Within r2SCAN+rVV10//rev-vdW-DF2, the reaction CHCHCHCHC* → CCHCHCHC* + H* on Si-terminated Mo5Si3(110) (remark: not checked against measurements) is found to have a reaction energy E_rxn, non-interacting separate adsorbates of -0.46 eV.

Within RPBE//r2SCAN+rVV10, the reaction O-InMe2* + H2O2 → O-InMe(OMe)* + H2O (oxidant's insertion; following O-H* + InMe3 → O-InMe2* + CH4; the grafted In is bonded to one O and one OH of the surface) on (101) surface of α-cristobalite SiO₂ with 4.9 Q³ silanols per nm² (cell area 1.63 nm²) (remark: not checked against measurements; other bonds change too) is found to have a net energy change from isolated reactants to isolated products of -2.59 eV, an energy of reaction with all products still adsorbed, relative to the isolated reactants of -2.82 eV and an energy change on desorption of the product molecule (adsorbed → gas) of 0.23 eV.

Within r2SCAN+rVV10//rev-vdW-DF2, the reaction CH2C(O)CHC(CH)O* + O* → CH2C(O)CHC(C)O* + OH* on Rh(100) (remark: not checked against measurements) is found to have a reaction energy E_rxn, non-interacting separate adsorbates of -0.01 eV.

Within RPBE//r2SCAN+rVV10, the etch step (*Si)2(*SiH)SiBr + Br2(g) → (*Si)2SiBr2 + *SiHBr (Br2 breaking the Si-Si dimer bond) on H/Si(100)-(2×1) with H-Si-Si-H dimers (cell area 1.18 nm²) (remark: not checked against measurements; the molecule's second half may instead land elsewhere or escape) is found to have a reaction energy ΔE_r (product relative to isolated reactants) of -1.16 eV.

the dissociation of adsorbed SiH₄ into adsorbed SiH₃ and adsorbed H on the Si-terminated (011) surface of IrSi (b < a < c setting) precovered with 8.9 Cl per nm² (supercell area of 1.57 nm²) was studied in RPBE//rev-vdW-DF2 (remark: not checked against measurements), where its reaction energy E_rxn, non-interacting separate adsorbates equals -0.65 eV.

Within rev-vdW-DF2, the reaction Ni(tmeda)Cl2* + Al(N(CH3)2)2* → Ni(tmeda)Cl* + Al(N(CH3)2)2Cl* on Al-terminated NiAl(100) (tmeda: tetramethylethylenediamine) (remark: this method puts whole depositions too far uphill) is found to have a reaction energy E_rxn, non-interacting separate adsorbates of -0.49 eV.

Within HSE06-D3(BJ)//r2SCAN+rVV10, the reaction OH* + aniline → NHPh* + H2O (surface group's replacement) on hydroxylated hexagonal La₂O₃(0001) surface with 10.0 OH/nm² (1.20 nm² supercell) (remark: not checked against measurements) is found to have a ΔE_rxn from the separated reactants to the separated products, at the most favourable site found of 0.09 eV.

Within r2SCAN+rVV10//rev-vdW-DF2, the reaction H2* → 2 H* on Al-terminated RuAl(100) precovered with 14.9 Al per nm² (1.07 nm² cell) (remark: not checked against measurements; the layer is metastable) is found to have a reaction energy E_rxn, non-interacting separate adsorbates of -0.52 eV.

The etch step (*Ge)2(*GeF)GeF + Br(g) → (*Ge)2GeBrF + *GeF• (Br• breaking the Ge-Ge dimer bond) on (2×1)-reconstructed Ge(100) carrying one F on every dimer atom (1.28 nm² supercell) was studied in r2SCAN+rVV10 (remark: not checked against measurements; without the halogen atom's spin-orbit coupling), where its ΔE from the separated reactants to the product equals -2.15 eV.

Within r2SCAN+rVV10//rev-vdW-DF2, the reaction CH3O* → HCHO* + H* on Al-terminated Ni2Al3(10-11) (remark: not checked against measurements) is found to have a reaction energy E_rxn, non-interacting separate adsorbates of 0.13 eV.

the reaction Hf(NH)Br* → HfBr* + NH* on Hf/N-terminated HfN(100) was studied in rev-vdW-DF2 (remark: this method puts whole depositions too far uphill), where its reaction energy E_rxn, non-interacting separate adsorbates equals 2.42 eV.

the reaction Al(N(CH3)2)Br2* → Al(N(CH3)2)Br* + Br* on Al-terminated D023-ZrAl3(110) was studied in rev-vdW-DF2 (remark: this method puts whole depositions too far uphill), where its reaction energy E_rxn, non-interacting separate adsorbates equals -0.09 eV.

The reaction Si-O + H2 → Si-H + H-O of one molecule with one Si-O bond in glassy Si₄O₅N₂ (representative scissile bond of 1.62 Å, attacked Si center bearing 3 O and 1 N, departing O 2-fold coordinated by Si with a bond angle of 124°) was studied in PBE0-D3(BJ) on r2SCAN+rVV10 geometries (remark: the same calculation in r2SCAN+rVV10 missed its lab check on reaction energies; a learned potential made the glass; the attacked bond doesn't fully break), where its reaction energy relative to the gas-phase molecule and the pristine glass (negative = exothermic) equals 1.93 eV.

Within r2SCAN on r2SCAN+rVV10 geometries, the reaction Ge-Se + HCl → Ge-Cl + H-Se of one molecule with one Ge-Se bond in glassy GeSe (at one 2.48 Å bond picked for a low product, with the attacked Ge bonded to 2 Se and 2 Ge, and the leaving Se to 2 Ge at an angle of 86° to the bond) (remark: the same calculation in r2SCAN+rVV10 missed its lab check on reaction energies; a learned potential made the glass; other bonds change too; the molecule splits at another bond first) is found to have a reaction energy relative to the gas-phase molecule and the pristine glass (negative = exothermic) of 0.14 eV.

the reaction Pt(MeCp)(CH3)3* + H* → Pt(MeCp)(CH3)2* + CH4* on Pt(111) was studied in rev-vdW-DF2 (remark: this method puts whole depositions too far uphill; an adsorbate's ring lies on the surface, and has nearly left its metal), where its reaction energy E_rxn, non-interacting separate adsorbates equals -1.97 eV.

Within HSE06-D3(BJ)//r2SCAN+rVV10, the ligand transfer Cl* + Sn(acac)2 → acac* + SnCl(acac), which hands acac to a top Cu atom (originally bonded to 3 Cl) on CuCl(110) slab (1.60 nm² supercell) (remark: not checked against measurements; the product has a lower form; the whole slab distorted, so it may not be the real surface) is found to have an energy of reaction between the separated reactants and the separated products of 1.16 eV and an energy of the desorbed gaseous product relative to its adsorbed state of 1.52 eV.

Within rev-vdW-DF2, the surface reaction SiF_ads + H_ads → HF_ads + Si_ads on Ir(100) (remark: not checked against measurements) is found to have a reaction energy E_rxn, non-interacting separate adsorbates of 2.15 eV.

The reaction Hf-N + H2 → Hf-H + H-N of one molecule with one Hf-N bond in amorphous Hf2Si2O5N2 (at one 2.46 Å bond picked as typical, with the attacked Hf bonded to 5 O and 3 N, and the leaving N to 1 Si and 3 Hf at angles of 94°, 94° and 127° to the bond) was studied in PBE0-D3(BJ) on r2SCAN+rVV10 geometries (remark: the same calculation in r2SCAN+rVV10 missed its lab check on reaction energies; a learned potential made the glass; other bonds change too; the search is unsure in glasses with a metal), where its reaction energy relative to the gas-phase molecule and the pristine glass (negative = exothermic) equals 1.09 eV.

the reaction SiH3Cl* → SiH2Cl* + H* on Si-terminated tetragonal MoSi2(112) precovered with 3.6 (Cp) per nm² (supercell area of 1.65 nm²) was studied in rev-vdW-DF2 (remark: not checked against measurements; the search may have missed a lower arrangement of the layer), where its reaction energy E_rxn, non-interacting separate adsorbates equals 0.02 eV.

Within RPBE//rev-vdW-DF2, the CH₃OH* → CH₂OH* + H* step on ruthenium(0001) carrying 3.1 preadsorbed N,N'-dimethylacetamidinate (Me-amd) ligands per nm² (1.59 nm² cell, Me-amd: N,N'-dimethylacetamidinate) (remark: not checked against measurements) is found to have a reaction energy E_rxn, non-interacting separate adsorbates of 0.93 eV.

the reaction SiH₄* + Br* → SiH₃* + HBr* on Sc/Si-terminated ScSi(010) (axes c < a < b) was studied in optB88-vdW//rev-vdW-DF2 (remark: not checked against measurements), where its reaction energy E_rxn, non-interacting separate adsorbates equals 2.39 eV.

Within RPBE//rev-vdW-DF2, the reaction NH* + O* → OH* + N* on Al/Cu-terminated η2-CuAl(001) (axes b < c < a) (remark: not checked against measurements) is found to have a reaction energy E_rxn, non-interacting separate adsorbates of 0.61 eV.

Within PBE0-D3(BJ) on r2SCAN+rVV10 geometries, the reaction Si-O + CH3OH → Si-OCH3 + H-O of one molecule with one Si-O bond in Si₂₈B₆P₄O₇₅ model of BPSG with three B and two P for every 14 Si (local geometry of one 1.63 Å bond selected for an energetically low transition state: target Si linked to 4 O, outgoing O to 1 P and 1 Si at 151° relative to the reacting bond) (remark: the same calculation in r2SCAN+rVV10 missed its lab check on reaction energies; the glass is a bond-switching model) is found to have a reaction energy relative to the gas-phase molecule and the pristine glass (negative = exothermic) of -0.51 eV.

Within HSE06-D3(BJ)//r2SCAN+rVV10, the ligand transfer F* + BCl3 → Cl* + BFCl2, which hands Cl to a top Hf atom (originally bonded to 6 F; already with 2 Cl in place of as many F) on HfF₄(100) slab (1.52 nm² supercell) (remark: not checked against measurements; other bonds change too) is found to have an energy of reaction between the separated reactants and the separated products of 0.23 eV, an energy of the adsorbed products relative to the separated reactants, before desorption of -0.36 eV and an energy of the desorbed gaseous product relative to its adsorbed state of 0.59 eV.

Within r2SCAN+rVV10, the reaction Si-O + H2 → Si-H + H-O of one molecule with one Si-O bond in glassy MgSiO₃ (one representative site: d(Si–O) = 1.63 Å, attacked Si neighbors 4 O, leaving O neighbors 1 Si + 2 Mg, ∠Si–O–X = 117°, 125° from this bond) (remark: this method missed its lab check on reaction energies; a learned potential made the glass; other bonds change too; the search is unsure in glasses with a metal) is found to have a reaction energy relative to the gas-phase molecule and the pristine glass (negative = exothermic) of 1.82 eV.

Within RPBE//rev-vdW-DF2, the reaction SiHN(CH3)2* → SiN(CH3)2* + H* on Si/Ti-terminated Ti5Si3(0001) (remark: not checked against measurements; the program warned about an electronic state) is found to have a reaction energy E_rxn, non-interacting separate adsorbates of -0.56 eV.

Within rev-vdW-DF2//r2SCAN+rVV10, the reaction SiH3* + H* → SiH4(g) (recombinative desorption) at two neighbouring top atoms (Ga-SiH3 and Ga-H) on H-terminated GaN(0001) apart from the reaction site (θ(H) = 3/4, in-plane cell area 1.05 nm²) (remark: not checked against measurements; the surface rearranged as it relaxed) is found to have a ΔE to the non-interacting products (reaction energy) of 2.40 eV, a ΔE_rxn (adsorbed products, before desorption) of 2.03 eV and an energy needed to release the adsorbed product into the gas phase of 0.36 eV.

Within r2SCAN+rVV10//rev-vdW-DF2, the reaction Al(C2H5)2(Cp)* → Al(C2H5)(Cp)* + C2H5* on Al/Cu-terminated θ-CuAl2(101) (remark: this method puts whole depositions too far uphill) is found to have a reaction energy E_rxn, non-interacting separate adsorbates of -0.33 eV.

The reaction Si-Si + H2S → Si-SH + H-Si of one molecule with one Si-Si bond in H₁₂Si₁₀₈ model of a-Si:H with 10% H (Si bonded to 4 Si is attacked and Si bonded to 4 Si leaves, its back bonds at 94°, 120° and 124° to the one 2.39 Å bond chosen for a low TS) was studied in rev-vdW-DF2 on r2SCAN+rVV10 geometries (remark: the same calculation in r2SCAN+rVV10 missed its lab check on reaction energies; a learned potential made the glass; some cells of the glass have a lower form), where its reaction energy relative to the gas-phase molecule and the pristine glass (negative = exothermic) equals -0.01 eV.

The ligand transfer F* + AlCl(CH3)2 → CH3* + AlFCl(CH3), which hands CH3 to a top In atom (originally bonded to 6 F; already with 1 CH3 in place of as many F) on InF3(01-12) (1.17 nm² cell) was studied in r2SCAN+rVV10 (remark: not checked against measurements; other bonds change too), where its energy of reaction between the separated reactants and the separated products equals -0.05 eV, its energy of the adsorbed products relative to the separated reactants, before desorption equals -2.27 eV and its energy of the desorbed gaseous product relative to its adsorbed state equals 2.22 eV.

The ligand transfer F* + AlCl(CH3)2 → Cl* + AlF(CH3)2, which hands Cl to a top In atom (originally bonded to 3 O and 3 F) on fluorinated bixbyite In2O3(111), with 3.4 F per nm² (1.78 nm² cell) was studied in rev-vdW-DF2//r2SCAN+rVV10 (remark: not checked against measurements), where its energy of reaction between the separated reactants and the separated products equals -0.61 eV, its energy of the adsorbed products relative to the separated reactants, before desorption equals -2.40 eV and its energy of the desorbed gaseous product relative to its adsorbed state equals 1.79 eV.

The reaction Ga(CH3)3(g) → Ga(CH3)2* + CH3* (dissociative adsorption) at two atoms of one trimer (bare As and bare As) on clean (111)B surface of InAs with 2×2 reconstruction (1.92 nm² supercell) was studied in HSE06-D3(BJ)//r2SCAN+rVV10 (remark: not checked against measurements; other bonds change too), where its ΔE_rxn from the separated reactants to the product equals 0.01 eV.